Calculated properties

Q: What does PBEsol give for Cr at the Σ3 (112)[1-10] symmetric tilt grain boundary in bcc Mo (one solute atom per 0.73 nm²) (remark: only its sign in r2SCAN was checked against measurements)?
A: The Rice-Wang change in the work of separation per solute atom (negative if embrittling) (solute at its most stable site on either fracture surface) is 0.20 eV.

Q: What does LC-ωPBE-D3(BJ)/SMD//B3LYP-D4 give for Al-N bond cleavage in Al(OH)2(H2O)-NHAl(OH)2(H2O) by (COOH)2(aq), with Al(OH)2(H2O)-NHAl(OH)2(H2O) as a model cluster for AlN (3 further explicit waters, etchant at 1 mol/L, a path on which the metal first binds the new group) (remark: this method missed its lab check; the change with temperature is unreliable; the metal has fewer neighbors than in many solids, so may react far more easily than its film; the metal may hold too few waters; ωB97M-V's barriers on metals are below measured ones; forms with a further bridge, which can be much lower, were left out)?
A: The log10 of the Eyring rate per bond in s⁻¹ (80 °C, 1 mol/L of etchant) is 1.5.

Task: estimate the PBEsol on rescaled r²SCAN geometries result for a freestanding [010]-oriented nanowire, 1.02 nm in diameter, of Si1 Ti1 in Pnma, #62 (20 atoms per repeat, as Ti10Si10) (remark: not checked against measurements).
Answer: excess energy over the bulk crystal (0 K) 0.940 eV/atom and excess energy per nominal surface area (0 K) 2.62 J/m²

Task: estimate the r2SCAN result for an O atom (bonded to 3 Ga; 3.73 Å from the defect) at an O vacancy holding one H (charge +1; as H on metal; the missing O was bonded to 2 Ga and 1 Zn; nearest metals Zn at 1.7 Å, Ga at 1.8 Å, Ga at 3.1 Å, Ga at 3.3 Å and Ga at 3.3 Å) in amorphous ternary oxide containing gallium and zinc in a mole ratio of 2 to 1 (remark: not checked against measurements; a learned potential made the glass; without the cell's charged background, about 0.2 eV higher per unit of positive charge; with the core hole its sign may differ).
Answer: initial-state O 1s binding-energy shift (relative to its element's mean in the defect-free film) -0.02 eV and initial-state O 1s binding-energy shift (relative to the same atom without the defect) -0.09 eV

Q: What does r²SCAN+rVV10//rev-vdW-DF2 give for the reaction HF* → F* + H* on Al/Cu-terminated η2-CuAl(001) (axes b < c < a) (remark: the same calculation in rev-vdW-DF2 missed its lab check)?
A: The activation barrier from the adsorbed reactant is 0.07 eV and the energy of the transition state relative to the gas-phase reactant is -0.44 eV.

Q: What does rev-vdW-DF2 give for inward diffusion of O at the N-terminated ε-TaN(10-11) surface (the most weakly bound atom of an adsorbed layer of 9.5 O atoms/nm² (8 per cell), with the others left on the surface, from its most stable site on the surface to that up to 2.15 Å deep) (remark: not checked against measurements; the layer reconstructs the surface, and other reconstructions may be lower; metastable, as a structure with a displaced host atom lies lower; the highest saddle may be that of a move along the surface; the saddle leads to a state with a displaced host atom)?
A: The overall barrier (without zero-point energy) is 2.18 eV, the zero-point correction to the barrier is -0.02 eV and the rate prefactor (300 °C) is 1e+13 s⁻¹.

Q: What does CCSD(T)//ωB97X-D3(BJ) give for the gas-phase dissociative electron attachment e⁻ + AsCl2(OtBu) → AsCl(OtBu) + Cl⁻ (remark: not checked against measurements)?
A: The thermochemical threshold energy at 0 K is -0.23 eV.

Q: What does B2GP-PLYP-D3(BJ)//ωB97X-D3(BJ) give for the gas-phase dissociative electron attachment e⁻ + Mg(OH)(hfac) → Mg(hfac) + OH⁻ (hfac: hexafluoroacetylacetonato) (remark: not checked against measurements)?
A: The thermochemical threshold energy at 0 K is 3.06 eV.

Q: What does r²SCAN+rVV10 give for the reaction SiH2CH3* → SiH2* + CH3* (decomposition of an adsorbed fragment; the group's CH3 moves to a surface Si atom that is two bonds from its site, and its Si atom bonds to a surface Ge atom that is two bonds from its site) at the two atoms of one dimer (Si-SiH2CH3 and Si-H) on otherwise clean Si0.5Ge0.5(001)-(2×1) strained to the Si lattice constant (−2.0%) (2.36 nm² cell) (remark: a state with two lone dangling bonds may have a lower, spin-polarized form; one random arrangement of the alloy; the reference surface relaxed to a lower form)?
A: The zero-point correction to the reaction energy is -0.01 eV.

Task: estimate the PBEsol on r²SCAN geometries result for vacancy-assisted Ga migration in Ni1 Si2 in Fm-3m, #225 (on Si's site, paired with a vacancy of Si) (remark: not checked against measurements).
Answer: solute-vacancy binding energy (positive if they attract) -0.07 eV

Q: What does r²SCAN+rVV10 on r²SCAN geometries give for one impact of a neutral 35 eV Ar atom on bare Si(100), with buckled dimers (p(2×2)) (incident along the normal, aimed at a point 0.1 Å from the highest Si atom, on a line that passes 0.10 Å from Si at the top and 1.82 Å from Si 1.4 Å below the top, slab at 0 K) (remark: not checked against measurements; the slab is thin for this impact; not converged with the k-mesh; one trajectory, not a mean)?
A: The lasting energy change (of the relaxed slab and whatever left it, at rest, over the untouched slab and the free projectile) is 5.79 eV.

Task: estimate the RPBE on r²SCAN geometries result for vacancy-assisted Y migration in Ta in Im-3m, #229 (on Ta's site, paired with a vacancy of Ta) (remark: not checked against measurements; may not be converged with the cell's size).
Answer: solute-vacancy binding energy (positive if they attract) 1.03 eV

Q: What does harmonic transition-state theory on RPBE//rev-vdW-DF2 give for the decomposition of surface-bound RuOF4 to surface-bound RuOF3 and F on Ru(0001) with 11.8 coadsorbed H atoms per nm² (1.02 nm² cell) (remark: may be too fast, as any rise to the separated fragments isn't counted)?
A: The log10 of the forward rate constant in s⁻¹ (200 °C) is 13.0, the log10 of the forward rate constant in s⁻¹ (300 °C) is 13.1, the log10 of the forward rate constant in s⁻¹ (400 °C) is 13.1 and the log10 of the reaction probability per collision from the gas (300 °C, if the layer doesn't block it) is 0.0.

Task: estimate the TASK on r²SCAN geometries result for the F-43m phase of GaAs with Hg-for-Ga substitution at 6.25% of the Ga positions (doping level 1.4×10²¹ cm⁻³) (periodic array of neutral dopants, at the undoped r2SCAN lattice, no spin-orbit coupling) (remark: the same calculation in HSE06 missed its lab check).
Answer: calculated change in the band gap on doping (between the host-like band edges) -0.160 eV

Q: What does r2SCAN give for polar orthorhombic (Pca21) HfO2 with Sn on 6.25% of the cation sites ((001) film at +2% biaxial strain, one quasi-random Hf30Sn2O64 cell, uniform polarization reversal with oxygen crossing the cation planes, through Pbcm) (remark: the same calculation in r2SCAN+rVV10 missed its lab check; real films switch at far lower fields)?
A: The intrinsic coercive field from the path's steepest slope (forward) is 17.8 MV/cm and the intrinsic coercive field from the path's steepest slope (backward) is 17.8 MV/cm.

Task: estimate the r²SCAN on HSE06 geometries result for a B-on-Si substitution neighboring a Ti-on-Hf substitution in zircon-type HfSiO4 (charge 0, spin 1/2, about Cs symmetry, nucleus: Si with 4 O at 1.62 to 1.64 Å, 3.14 Å from the atom with the most spin) (remark: a lower, rearranged state exists; the isotropic part lacks core polarization).
Answer: isotropic ²⁹Si hyperfine coupling a 2.22 MHz and axial ²⁹Si hyperfine coupling b (A∥ = a + 2b) -0.38 MHz